Formula	Symmetry	System	Method	Remark	Surface energy γ [J/m^2]
Mg3N2	R-3c	(11-20) surface, 8.1 Å film	sX-LDA	doubtful: it includes the strain energy of another functional's geometry	1.80
Sc2WBiO8	Cmmm	(010) surface, 10.3 Å film	r2SCAN+rVV10	-	0.85
cobalt phosphosulfide (CoPS)	P21/c, no. 14	(010) face, 13.4-Å-thick slab	HSE	doubtful: it includes the strain energy of another functional's geometry	1.55
LaAlSi2(11-20) slab	P-3m1, no. 164	4.2-Å-thick slab	GGA-PBEsol	-	1.13
Ti3Rh2Pd(110) slab	P4/mmm, no. 123	4.1-Å-thick slab	HSE	doubtful: it includes the strain energy of another functional's geometry	1.87
K2IrCl2Br4	C2/m	(001) surface, 17.5 Å film	r²SCAN	-	0.10
Pt3Cu2In	Cmmm	(010) surface, 12.1 Å film	HSE	doubtful: it includes the strain energy of another functional's geometry	1.42
LaIrO4(001) slab	P21/c, no. 14	7.4-Å-thick slab	r2SCAN+rVV10	-	1.24
Sr5Ca(101) slab	P4/mmm, no. 123	13.2-Å-thick slab	r²SCAN	-	0.43
Fe2CoGe	F-43m	(110) surface, 4.0 Å film	HSE	doubtful: it includes the strain energy of another functional's geometry	1.25
AlSn4(001) slab	Ccce, no. 68	13.2-Å-thick slab	SevenNet-0 (machine-learned potential)	-	0.26
TiNi2CuAl2	Amm2	(010) surface, 8.5 Å film	MACE-MPA-0 (machine-learned potential)	-	1.51
Zr6B2CS3(100) slab	C2/m, no. 12	7.5-Å-thick slab	GGA-PBEsol	-	1.33
Ag2CdSiS3Te(010) slab	Cm, no. 8	3.9-Å-thick slab	r2SCAN+SOC	doubtful: it includes the strain energy of another functional's geometry	0.40
NdCu2In	Fm-3m	(110) surface, 4.7 Å film	MS-B86bl	doubtful: it includes the strain energy of another functional's geometry	0.71
CaRh2GeP(100) slab	I4mm, no. 107	4.0-Å-thick slab	r²SCAN	-	1.40
La2Cu6P3(10-10) slab	P-62m, no. 189	6.2-Å-thick slab	PET-OMat-S (machine-learned potential)	-	0.96
Sb4SeTe5(100) slab	Imm2, no. 44	4.3-Å-thick slab	WC	doubtful: it includes the strain energy of another functional's geometry	0.30
FePd3(11-20) slab	R-3m, no. 166	5.4-Å-thick slab	GGA-PBEsol	-	2.05
NbPdSi	P-62m	(10-10) surface, 9.2 Å film	PET-OMat-S (machine-learned potential)	-	2.02
WSi2C3(010) slab	Imm2, no. 44	19.1-Å-thick slab	vdW-DF-cx	doubtful: it includes the strain energy of another functional's geometry	1.75
CoNi2Al2(001) slab	I4/mmm, no. 139	21.5-Å-thick slab	mBEEF	doubtful: it includes the strain energy of another functional's geometry	2.23
Hf3Sb	I-4	(100) surface, 11.1 Å film	PET-OMat-S (machine-learned potential)	-	1.53
KGeNO	Pca21	(100) surface, 8.6 Å film	PET-OMat-S (machine-learned potential)	-	0.76